First-principles data

| Compound | Symmetry | System | Theory | Remark | Workfunction [eV] |
|---|---|---|---|---|---|
| trigonal MgLaCu2Ga2 (11-20) surface | P-3m1 | 8.5 Å film | r²SCAN | - | 3.8 |
| tetragonal MoPt2Cu (110) surface | P4/mmm | 5.8 Å film | PBEsol | - | 5.1 |
| orthorhombic HfTi2O (100) surface | Cmmm | 11.4 Å film | HSEsol+SOC | - | 4.1 |
| tetragonal CrNiN2 (110) surface | I-42d | 4.5 Å film | LDA | - | 5.0 |
| rhombohedral AgSn2Sb (11-20) surface | R-3m | 6.3 Å film | SCAN+rVV10 | doubtful: the cell's symmetry or starting geometry may have kept it from a lower structure | 4.3 |
| tetragonal V3Ga2 (100) surface | P4/mbm | 9.8 Å film | BEEF-vdW | - | 4.5 |
| tetragonal VCo4Al5 (110) surface | P4/mmm | 4.0 Å film | PBEsol | - | 4.7 |
| tetragonal LaScP (100) surface | I4/mmm | 4.2 Å film | HSE06 | - | 2.8 |
| tetragonal Nb5Cu (101) surface | P4/mmm | 12.4 Å film | LDA | - | 3.4 |
| monoclinic CoPdNi (100) surface | C2/m | 15.9 Å film | PBEsol | - | 4.9 |
| tetragonal CeOs2Si2 (100) surface | I4/mmm | 6.2 Å film | PBEsol | - | 4.3 |
| Ge5Si3C2 | Imm2 | (010) surface, 5.4 Å film | HISS | - | 4.8 |
| ruthenium diboride | - | slab model of the (110) surface, about 7 Å thick | r²SCAN | - | 5.4 |
| tetragonal tetraberyllium boride (100) surface | P4/nmm | 6.7 Å film | r²SCAN | - | 4.7 |
| trigonal Rh2NiZn3 (10-10) surface | P-3m1 | 10.8 Å film | r²SCAN | - | 4.6 |
| tetragonal Sc2NbZn (110) surface | P4/mmm | 4.3 Å film | BLYP | - | 2.5 |
| monoclinic Pd2NiAu3Sn6 (110) surface | C2/m | 12.1 Å film | SOGGA | - | 4.4 |
| tetragonal Au2AgAl (110) surface | P4/mmm | 4.4 Å film | PBEsol | - | 4.6 |
| hexagonal Zr3RhGa5 (10-10) surface | P-62m | 11.4 Å film | PBEsol | - | 3.6 |
| monoclinic NbTi5C6 (010) surface | C2/m | 4.6 Å film | PBEsol | - | 4.0 |
| tetragonal Sc3VRu4 (110) surface | P4/mmm | 10.9 Å film | r2SCAN+SOC | - | 4.1 |
| trigonal Ta3Cu2Al3 (11-20) surface | P3m1 | 10.9 Å film | HISS | - | 4.4 |
| orthorhombic La2Cu2Ga (100) surface | Immm | 4.3 Å film | HSE06 | - | 2.8 |
| orthorhombic CaPdIn2 (001) surface | Cmcm | 11.6 Å film | vdW-DF3-opt1 | - | 4.2 |